Q: What does r2SCAN+rVV10 give for Sc4GeS2 (Cmcm)?
A: The density ρ is 3.90 g/cm^3, the decomposition energy (negative if stable) is 30 meV atom⁻¹, the energy of cohesion is 5.43 eV/atom and the electronic density of states at the Fermi level N(EF) is 0.64 per eV per atom.

Task: estimate the r2SCAN+rVV10 result for LiN2 (P63/mmc).
Answer: density ρ 2.04 g/cm^3, decomposition energy (negative if stable) -36 meV atom⁻¹, energy of cohesion 4.07 eV/atom and electronic density of states at the Fermi level N(EF) 0.28 per eV per atom

Q: What does r²SCAN give for Ca2B (R-3m) (NSP calculation)?
A: The density ρ is 1.69 g/cm^3 and the electronic density of states at the Fermi level N(EF) is 0.85 per eV per atom.

Q: What does DFT-LDA give for LiBi (P4/mmm)?
A: The density ρ is 8.05 g/cm^3, the decomposition energy (negative if stable) is -17 meV atom⁻¹ and the electronic density of states at the Fermi level N(EF) is 0.31 per eV per atom.
Measurements on it find a density of 7.43 g/cm³ (tetragonal, X-ray).

Q: What does r²SCAN give for Gd6C3Cl5 (C2/m)?
A: The density ρ is 6.20 g/cm^3, the decomposition energy (negative if stable) is -6 meV atom⁻¹, the energy of cohesion is 5.43 eV/atom and the electronic density of states at the Fermi level N(EF) is 0.11 per eV per atom.

Task: estimate the r²SCAN result for V5Se4 (I4/m) (NSP calculation).
Answer: density ρ 6.61 g/cm^3, energy of cohesion 4.45 eV/atom and electronic density of states at the Fermi level N(EF) 0.726 per eV per atom

Q: What does r²SCAN give for LaScPt2Ge2 (P-3m1)?
A: The density ρ is 9.97 g/cm^3, the decomposition energy (negative if stable) is -20 meV atom⁻¹ and the electronic density of states at the Fermi level N(EF) is 0.32 per eV per atom.

Task: estimate the r²SCAN result for GdVO3 (Pnma).
Answer: density ρ 7.40 g/cm^3, decomposition energy (negative if stable) -64 meV atom⁻¹ and energy of cohesion 6.69 eV/atom
Measurements on it find a density of 7.41 g/cm³ (perovskite, from unit-cell volume).

Task: estimate the r2SCAN+U result for YCrO4 (I41/a).
Answer: density ρ 4.83 g/cm^3 and decomposition energy (negative if stable) 10 meV atom⁻¹

Task: estimate the r²SCAN result for ScO2 (C2/m).
Answer: density ρ 4.04 g/cm^3, decomposition energy (negative if stable) 77 meV atom⁻¹ and energy of cohesion 6.38 eV/atom

Q: What does r²SCAN give for Zn5In2S8 (I-4m2)?
A: The density ρ is 4.17 g/cm^3, the decomposition energy (negative if stable) is 27 meV atom⁻¹ and the energy of cohesion is 3.25 eV/atom.

Task: estimate the HSE result for BaSr3Ti4O12 (P4/mmm).
Answer: density ρ 5.42 g/cm^3 and decomposition energy (negative if stable) 4 meV atom⁻¹

Q: What does r²SCAN give for Sc8C3N (R-3m)?
A: The density ρ is 3.30 g/cm^3, the decomposition energy (negative if stable) is -1 meV atom⁻¹, the energy of cohesion is 5.78 eV/atom and the electronic density of states at the Fermi level N(EF) is 0.41 per eV per atom.

Task: estimate the r2SCAN+U result for MgCrTi(PO4)3 (R3c).
Answer: density ρ 3.17 g/cm^3 and decomposition energy (negative if stable) 4 meV atom⁻¹

Q: What does r²SCAN give for ZnAlON (Pca21)?
A: The density ρ is 4.61 g/cm^3, the decomposition energy (negative if stable) is 9 meV atom⁻¹ and the energy of cohesion is 4.86 eV/atom.

Q: What does r2SCAN+rVV10 give for SrCaMgP2 (Cmc21)?
A: The density ρ is 2.89 g/cm^3, the decomposition energy (negative if stable) is -20 meV atom⁻¹ and the energy of cohesion is 3.89 eV/atom.